When chemical (antisite) disorder in cubic zirconium trialuminide (Al3Zr) in Pm-3m, no. 221 (degree of long-range order η = 0.00, 1 for perfect order, 0 for a random alloy) is calculated with LDA on PBEsol geometries (remark: the lattice partly rebuilt itself on relaxing; a cell changed shape, which a film might not allow), the g(E_F), electronic density of states per atom at the Fermi level is 0.49 states/(eV atom) and the energy per atom relative to the perfect crystal is 0.250 eV per atom. We ran ωB97X-D3(BJ) on the reaction of HfCl4 with CH3CH2OH to form Hf(CH3CH2O)Cl3 and HCl in the gas phase and found that its distance between the Hf and Cl atoms of the reacting bond in the first reactant is 2.31 Å, its Hf-Cl Mayer BO (reacting bond, reactant 1) is 1.17, its Hirshfeld stockholder charge of the first reactant's hafnium atom is 0.66 e, its H–O interatomic distance for the bond undergoing reaction in the second reactant is 0.96 Å and its MBO(H–O) for the reacting bond in the second reactant is 0.98. We ran r2SCAN ΔSCF on r2SCAN+rVV10 geometries on a C atom (bonded to O and Mo, and to N of the surface; C-O 1.29 Å, C-Mo 2.20 Å, C-surface N 1.44 Å) of intact adsorbed Mo(CO)6 on bare AlN(10-10) (coverage 1.08 per nm²) (remark: not checked against measurements; a bond of the surface opens) and found that its initial-state part of the C 1s shift (relative to C bonded to O and Mo in gaseous hexacarbonylmolybdenum) is -0.30 eV. When a free-standing (011) film of 8 cation layers cut from polar orthorhombic (Pca21) Hf0.5Zr0.5O2 (polar axis c, Hf and Zr in alternate planes, with 4 H2O taken up on each face and 1 × (H⁺ taken off on the positive face and H⁺ added on the negative face) per 37 Å² cell) is calculated with r2SCAN+rVV10 (remark: not checked against measurements), the avg. OH–cation bond length (CN 3, positive polar face) is 2.25 Å, the mean atoms-in-molecules (AIM) charge of OH shared by 3 cations on the positively poled face is -0.68 e and the average Bader charge of H2O coordinated to 1 cation on the positively polarized surface is -0.02 e. We ran binary-encounter-Bethe (BEB) theory on G0W0 levels//ωB97X-D3(BJ) on gaseous TaO(NH2)3 (name: triamidooxotantalum) (remark: not checked against measurements) and found that its total ionization cross section at an incident electron energy of 70 eV is 15.1 Å², its total ionization cross section at an incident electron energy of 100 eV is 14.9 Å², its total ionization cross section at an incident electron energy of 200 eV is 12.1 Å², its total ionization cross section at an incident electron energy of 500 eV is 7.25 Å² and its total ionization cross section at an incident electron energy of 1000 eV is 4.43 Å². We ran HSE06+D3(BJ)//r2SCAN+rVV10 on a cluster of 6 Zn atoms on a single layer of 1T-HfS2 (no reaction with the surface) (remark: the same calculation in r2SCAN+rVV10 missed its lab check; a larger cell may hold a lower, longer shape; the program warned about an electronic state) and found that its relative energy of the upright or heaped isomer with respect to the flat-lying isomer is 0.43 eV. We ran r2SCAN with HSE06 band edges on Ag on In's site in wurtzite InN in P63mc (remark: an unsure finite-size correction; less sure for a partly filled d or f shell; a charge may not be stable; this method missed its lab check) and found that its E(2+/+) - E_VBM is 0.11 eV and its E_CBM - E(2+/+) is 0.57 eV. When gaseous Sc(MeCp) (name: (methylcyclopentadienyl)scandium) is calculated with G0W0@ωB97X-D3(BJ)//ωB97X-D3(BJ) (remark: not checked against measurements), the binding energy of occupied level 1, counted from the highest, with levels of like energy grouped is 5.7 eV, the binding energy of occupied level 2, counted from the highest, with levels of like energy grouped is 5.8 eV, the binding energy of occupied level 3, counted from the highest, with levels of like energy grouped is 8.6 eV, the binding energy of occupied level 4, counted from the highest, with levels of like energy grouped is 8.8 eV, the binding energy of occupied level 5, counted from the highest, with levels of like energy grouped is 12.5 eV and the binding energy of occupied level 6, counted from the highest, with levels of like energy grouped is 12.8 eV. When a freestanding 0.71-nm-thick (0001)-oriented thin film of hexagonal tungsten carbide (WC) in P-6m2, no. 187 (5-atomic-layer slab, W termination on both surfaces, ordered Cl overlayer adsorbed on the upper one at a coverage of 6.8 atoms/nm²) is calculated with RPBE on rescaled r2SCAN geometries (remark: not checked against measurements; the adsorbed atoms are so close that they probably repel and overlap), the E_ads per Cl atom (vs. ½ Cl2, negative = exothermic, ZPE excluded) is -2.03 eV. We ran PBEsol ΔSCF on HSE06 geometries on an Al atom (bonded to 5 O at 1.80 to 2.08 Å; 1.9 Å from the defect's centre; 2.9 Å into the amorphous Al2O3 from the interface at the Ga face (0001) of Al0.25Ga0.75N) at an O vacancy (charge 0; 3.0 Å into the amorphous Al2O3 from the interface at the Ga face (0001) of Al0.25Ga0.75N) in a stack of Al2O3/Al0.25Ga0.75N(0001) interface (remark: atoms' shifts narrowly missed their lab check; one small model of the interface; the glass has partly ordered; the frozen core made Al's shifts 12% off in test molecules; includes this model's interface dipole) and found that its E_B(Al 2p) − ⟨E_B⟩(Al 2p inside defect-free Al0.25Ga0.75N) is -0.03 eV, its aluminum 2p chemical shift excluding final-state screening, referred to the average photoemission line inside the Al0.25Ga0.75N without the defect is -0.06 eV and its Al 2p CLS, final-state term (zero at the mean line inside defect-free Al0.25Ga0.75N) is 0.03 eV. When bulk AlSb (F-43m) in which Si substitutes for 6.25% of the Al (N_Si = 1.1×10²¹ cm⁻³) (ordered neutral dopants, r2SCAN+rVV10 lattice parameters of the pristine host, spin-orbit coupling neglected) is calculated with LAK on r2SCAN geometries (remark: not checked against measurements; its carriers are neither clearly free nor bound), the height of the L valley above the bottom of the conduction band in the pure host is 0.216 eV and the height of the zone-center valley above the bottom of the conduction band in the pure host is 0.706 eV. When a surface Hf atom (bonded to 5 O, F and H; 3.4 Å below the adsorbate-free surface's top heavy atom) beside intact adsorbed SiHMe3 on amorphous HfO2 with a surface fluorine density of 6.7 nm⁻² (adsorbate coverage of 0.84 per nm²) is calculated with PBEsol ΔSCF on r2SCAN+rVV10 geometries (remark: its lab check passed, but had no case like this; one small patch, and a learned potential made the glass; the surface is metastable, as it has a lower form; less sure for a transition metal in a compound), the Hf 4f7/2 relative binding energy (substrate line set to zero) is 0.57 eV. When the band of the bend of CH bonded to two C and Ru (mixed with the Si-O stretch of OH bonded to Ru and Si; the 5th highest in wavenumber of 5 such; 7 modes per cell) at the reacting site before the step O-Ru(C5H5)* + H2O → O-Ru(OH)* + CpH (earlier: RuCp2 binds at O-H and loses Cp as CpH) on α-cristobalite SiO2(101) surface with 4.9 single silanol groups per nm² (cell area 1.6 nm²) is calculated with r2SCAN+rVV10, the relative weight of the specified vibration in the band is 66 %. We ran rev-vdW-DF2 on Ti5Si3(0001), Si/Ti-terminated: cyclo[CCCHCHCH]* → cyclo[CCCCHCH]* + H* (remark: the program warned about an electronic state) and found that its TS C···H distance (bond cleavage) is 1.68 Å, its TS imaginary mode frequency with a frozen slab (absolute value) is 1094 cm-1, its net QTAIM charge on the adsorbate in the transition state is -2.26 e and its ZPVE correction to the forward barrier height is -0.17 eV. We ran r2SCAN-D4/SMD//B3LYP-D4 with no outer waters on the aqueous conversion of [Ca(C4H4O6)(OH)(H2O)4]⁻ (distorted octahedral, singlet, ligand bound by 1 carboxyl O, protonated at alcohol O ×2) to [Ca(C4H3O6)(H2O)5]⁻ (pentagonal bipyramidal, singlet, ligand bound by 1 alcohol O and 1 carboxyl O, protonated at alcohol O) (balanced by liquid water; ligand, in any protonation state: L-tartrate) (remark: not checked against measurements) and found that its ΔG° at 25 °C is 4.9 kJ mol⁻¹. When Ti on Si's site at the perfect 60° dislocation in Si in Fd-3m (Burgers vector 1/2⟨110⟩, line along ⟨110⟩, glide plane (111), core structure: glide set, with a 5/7 ring and its core atoms paired along the line, one defect per 15.4 Å of line) is calculated with HSE06 on r2SCAN geometries (remark: not checked against measurements), the thermodynamically stable defect charge state at the core, midgap Fermi level is 0.00 e, the ground-state charge of the defect in bulk material away from the dislocation, E_F at the middle of the band gap is 0.00 e and the charge transition level ε(0/-1) in the bulk, relative to the VBM is 0.96 eV. We ran HISS on V_O near the interface of SiO2 on Si0.75Ge0.25(110), Si0.75Ge0.25 lattice-matched in plane to Si (depth 3.4 Å in a-SiO2 from interface 2, 2-fold Si-coordinated site, E_F = E_V(Si0.75Ge0.25), O2 molecule as reference) (remark: one site in one model; its rebonding leaves an atom further out short of a bond; not checked against measurements) and found that its ΔE_f, charge state +2 is 6.07 eV. When Be-doped Ge (Fd-3m, 3.4×10²⁰ cm⁻³, 0.781 at.% substitutional Be) (neutral dopants in a periodic supercell, undoped r2SCAN lattice parameters, without SOC, CBM taken at L) is calculated with DFT (r2SCAN) (remark: the same calculation in HSE06 missed its lab check), the increase in the absorption threshold energy on adding the same number of holes to the undoped host in jellium is 0.634 eV, the hole optical mass in the jellium-doped pure host at equal carrier density is 0.288 m₀ and the unscreened Drude plasma frequency of the pure host with equivalent jellium-compensated hole doping is 1.81 eV. We ran PBEsol ΔSCF on r2SCAN+rVV10 geometries on a C atom (bonded to 3 H and N, and to Ru of the surface; one of 4 alike) of intact adsorbed Ta(NMe2)5 on bare RuAl (110) substrate (adsorbate coverage of 1.00 per nm²) (remark: not checked against measurements; at best metastable, as a reacted form is lower) and found that its C 1s XPS chemical shift vs. C bonded to 3 H and N in gas-phase Ta[N(CH3)2]5 (adsorbate-free surface work function added) is -0.78 eV. We ran binary-encounter-Bethe (BEB) theory on G0W0 levels//ωB97X-D3(BJ) on gaseous Ta(NtBu)Br (name: bromo(tert-butylimido)tantalum) (remark: not checked against measurements; a ground state's spin is unsure; spin-contaminated) and found that its total ionization cross section at an incident electron energy of 50 eV is 23.4 Å², its total ionization cross section at an incident electron energy of 70 eV is 24.1 Å², its total ionization cross section at an incident electron energy of 100 eV is 23.0 Å², its total ionization cross section at an incident electron energy of 200 eV is 17.7 Å², its total ionization cross section at an incident electron energy of 500 eV is 10.2 Å² and its total ionization cross section at an incident electron energy of 1000 eV is 6.13 Å². We ran r2SCAN on r2SCAN+rVV10 geometries on a C atom (in a molecule with no bond to the surface; bonded to 2 H, C and S) of intact adsorbed HexSH on hydroxylated α-Al2O3(0001), with 15.3 bridging OH per nm² (coverage 0.73 per nm²) and found that its ground-state Bader charge of C is -0.07 e, its Bader atomic charge q(C) in the core-hole final state, hole charge counted is -1.07 e and its Bader electron gain ΔN of the adsorbate in response to core ionization (overestimates the transferred charge) is 0.08. We ran PBE0-D3(BJ)/SMD//B3LYP-D4 on HF + SiH2F(SiH3) → SiHF2(SiH3) + H2 (in water) (in pure water, 1 M undissociated molecules, continuum solvation only) (remark: checked against only a few measurements; the continuum hydrates HF too weakly) and found that its change in Gibbs energy on reaction at 25 °C is -98.9 kJ mol⁻¹. We ran r2SCAN+rVV10 on a single W adatom on the Al_0.75Ge_0.25 top layer of Al(111) (remark: functionals disagree on its spin; the added element's arrangement is assumed) and found that its adatom–Ge bond length (shortest) at the lowest-barrier diffusion transition state is 2.43 Å, its elevation above the unadsorbed surface's outermost atom at the activated state of the easiest hop is 1.79 Å and its absolute value of the Hirshfeld-projected spin moment on the adatom, easiest-hop TS is 1.39 μB. When an O atom (bonded to 2 Ga and 1 Zn; 3.54 Å from the defect) at interstitial H (charge -1; as H on metal; nearest metals In at 1.9 Å, Ga at 1.9 Å, Zn at 2.6 Å, Ga at 2.8 Å and Zn at 3.1 Å) in amorphous In-Ga-Zn oxide (In:Ga:Zn = 1:4:1) is calculated with LAK on r2SCAN geometries (remark: such values missed their lab check; a learned potential made the glass; usually not the lowest form at this charge; includes a lasting rearrangement of the glass), the NQCC C_Q for ¹⁷O is 3.38 MHz.